crystal; symmetry; case; functional; remark; result
CrB-type YSi; Cmcm; Pt substituting for Y, 6.25% Pt; HISS; -; electronic DOS in a window of about ±0.4 eV centered on the Fermi energy 0.400 states/eV per atom
W₃V₂Ta; P4/mmm, tetragonal; -; BEEF-vdW; -; electronic DOS in a window of about ±0.4 eV centered on the Fermi energy 0.839 states/eV per atom
dhcp Al; P63/mmc; -; DFT-LDA; -; electronic DOS in a window of about ±0.4 eV centered on the Fermi energy 0.390 states/eV per atom
TiV3ZnAlC2; Cm; -; HSE; -; electronic DOS in a window of about ±0.4 eV centered on the Fermi energy 0.345 states/eV per atom
CuCo₃TaTi; R3m, rhombohedral; -; r²SCAN; -; electronic DOS in a window of about ±0.4 eV centered on the Fermi energy 1.225 states/eV per atom
HfGa2-type Al₂Ti; -; Pd at the Al position (Pd(Al)) (next to 8 Al and 4 Ti), 1 in every 16 substituted; GGA-PBEsol; -; electronic DOS in a window of about ±0.4 eV centered on the Fermi energy 0.486 states/eV per atom
CaMgPd2Ga2; P-3m1; -; HSE; doubtful; electronic DOS in a window of about ±0.4 eV centered on the Fermi energy 0.365 states/eV per atom
Ga₄InPd₃La₂; C222, orthorhombic; Pb at the Ga position (Pb(Ga)) (site 1 of 3), 1 in every 12 substituted; HSE; -; electronic DOS in a window of about ±0.4 eV centered on the Fermi energy 0.439 states/eV per atom
CrFe4Rh; F-43m; -; BLYP; doubtful; "electronic DOS in a window of about ±0.4 eV centered on the Fermi energy 1.023 states/eV per atom; spin polarisation near the Fermi level -0.73 %; maximum site-projected spin moment 2.951 Bohr magnetons"
V₁₀Ge₇; P3̄1m, trigonal; neutral vanadium-on-Ge antisite defect (6-fold site), 34-site supercell; r2SCAN+SOC; -; electronic DOS in a window of about ±0.4 eV centered on the Fermi energy 0.738 states/eV per atom
Rh₇ScCa₂P₃; I4̄m2, tetragonal; neutral Rh vacancy defect (v(Rh)) (site 2 of 4), 26-site supercell; HSE12s; -; electronic DOS in a window of about ±0.4 eV centered on the Fermi energy 0.457 states/eV per atom
La6Sc3Pd2Ir10Sb9; P2; far pair; HSE; -; electronic DOS in a window of about ±0.4 eV centered on the Fermi energy 0.421 states/eV per atom
CdO; Fm3̄m, cubic; -; r²SCAN; doubtful: the average over energy may be far from the value at the Fermi level itself, and can even change the other way; electronic DOS in a window of about ±0.4 eV centered on the Fermi energy 0.147 states/eV per atom
SnCuZr; P31m, trigonal; neutral Cu self-interstitial (Cuᵢ), 27-site supercell; HSE03; -; electronic DOS in a window of about ±0.4 eV centered on the Fermi energy 0.409 states/eV per atom
Ni₅PtFeMn; Pmmm, orthorhombic; Mo at the Mn position (Mo(Mn)), 1 in every 4 substituted; r²SCAN; -; "electronic DOS in a window of about ±0.4 eV centered on the Fermi energy 0.590 states/eV per atom; spin polarisation near the Fermi level -32.91 %; net spin magnetisation per cell 39.01 Bohr magnetons; maximum site-projected spin moment 3.844 Bohr magnetons"
V₃Zr₃C; Fd3̄m, cubic; N at the C position (N(C)), 1 in every 4 substituted; HSE; -; electronic DOS in a window of about ±0.4 eV centered on the Fermi energy 0.879 states/eV per atom